Computed values

r2SCAN+D3(BJ)-ATM gives RaSnO3 [Pm-3m, cubic] (remark: doubtful) a directionally averaged hole effective mass (harmonic mean) of 1.101 mₑ. SG4 predicts that Mo2S2SeTe [Cm, monoclinic] has a directionally averaged hole effective mass (harmonic mean) of 0.924 mₑ. optB88-vdW gives YTlSe2 [P63/mmc] a directionally averaged hole effective mass (harmonic mean) of 0.282 mₑ. r2SCAN meta-GGA gives CdGaAlSTe3 [P1, triclinic] a directionally averaged hole effective mass (harmonic mean) of 0.413 mₑ and a maximum phonon frequency at Γ (simulation cell) of 403.8 1/cm. WC predicts that AlVO4 [C2/m, monoclinic] (remark: doubtful) has a directionally averaged hole effective mass (harmonic mean) of 3.256 mₑ. r2SCAN+D4 predicts that RbNaAuSb [Ama2, orthorhombic] has a directionally averaged hole effective mass (harmonic mean) of 0.624 mₑ. DFT (PBEsol) gives La2Al2SeS3 [Pm, monoclinic] a directionally averaged hole effective mass (harmonic mean) of 0.734 mₑ, a modulus of rigidity (Hill average) of 43.14 GPa, an isotropic Young's modulus in the Voigt–Reuss–Hill (VRH) scheme of 107.0 GPa, a maximum phonon frequency at Γ (simulation cell) of 382.4 1/cm, an isotropic Poisson ratio (VRH) of 0.240 and a vL (polycrystal) of 5.064 km/s. DFT (PBEsol) gives MgCd3SeS3 [Amm2, orthorhombic] a directionally averaged hole effective mass (harmonic mean) of 0.309 mₑ, a modulus of rigidity (Hill average) of 16.84 GPa, an isotropic Young's modulus in the Voigt–Reuss–Hill (VRH) scheme of 46.05 GPa, a maximum phonon frequency at Γ (simulation cell) of 313.0 1/cm, an isotropic Poisson ratio (VRH) of 0.367 and a vL (polycrystal) of 4.247 km/s.